DFT results

crystal	system	method	remark	result
inner-sphere complexation of [Pt(H2O)4]²⁺ with Br⁻ in water to give [PtBr(H2O)3]⁺ and H2O	-	r2SCAN-D4/SMD//B3LYP-D4 with no outer waters	the same calculation in ωB97M-V/SMD missed its lab check; the method's mean absolute error on like measurements is 10.1 log units	log10 of the binding constant at 25 °C 17.1
unmodified nickel (111)	ordered monolayer of the phosphonic acid C2H7O3P (R-PO(OH)2 → RPO3H* + ½ H2, R = ethyl), 3.85 molecules/nm², 1 per cell	optB88-vdW on rev-vdW-DF2 geometries	this kind of calculation missed its lab check; such changes were mostly too negative; noisy by about 0.05 eV	change in work function on coating -1.10 eV